Calculated properties

We ran RPBE//rev-vdW-DF2 on the reaction HCl* → Cl* + H* on Si-terminated C54-TiSi2(111) precovered with 10.3 Cl per nm² (1.36 nm² cell) (remark: the surface itself rearranges; the layer rearranges into a lower form than its reference; an adsorbed state may be short-lived; the layer has a lower arrangement that the search missed; counts from the reactant's rearranged layer; may include a further rebuilding of the surface; the saddle is mainly another motion than the bond's breaking) and found that its activation barrier from the adsorbed reactant is 1.15 eV and its reverse activation barrier from the separately adsorbed products is 1.25 eV.